First-principles data

1. Ti2N (dititanium nitride) in P42/mnm, Ni solute, element-rich limits at μi = μi(pure element) or where a vacancy formation energy reaches zero, other compounds neglected: RPBE on r2SCAN geometries (remark: the same calculation in r2SCAN missed its lab check) Ti-rich equilibrium activation enthalpy of diffusion via V_Ti, with its most stable site as the zero of energy 5.70 eV, N-rich equilibrium activation enthalpy of diffusion via V_Ti, with its most stable site as the zero of energy 3.41 eV